First-principles data

At the r²SCAN level, tetragonal Fe4Ni15Ge (space group P4/mmm) shows a bulk modulus B of 210 GPa.

At the r²SCAN level, monoclinic La4Cu (space group C2/m) shows a D_calc of 6.28 g/cm3, a decomposition energy ΔEd (compound minus competing phases) of 25 meV per atom, a cohesive energy of 3.97 eV per atom and a D(EF) of 1.09 per eV per atom.

At the r²SCAN level, the (11-20) facet of rhombohedral ordered Ga0.5Al0.5Sb (space group R3m) shows an ionization energy of 4.9 eV.

At the r2SCAN+U level, the (20-1) facet of monoclinic potassium tungstate (space group C2/m) shows an E_surf of 0.2 J/m^2.

According to r²SCAN, orthorhombic NbV2P (space group Cmcm) has a formation enthalpy of -0.8 eV per atom.

According to r2SCAN+U, CaFe2O4 (space group Fd-3m) has a formation enthalpy of -2.1 eV per atom. As measured, CaFe2O4 (Pnma) has a formation enthalpy of -363.37 kcal/mol (298 K).

At the r²SCAN level, the (211) surface of BiPdTe (space group P213) shows an E_surf of 0.6 J/m^2.

According to r²SCAN, tetragonal K3Zn2F7 (space group I4/mmm) has a total magnetic moment per atom of 0.0 Bohr magnetons per atom.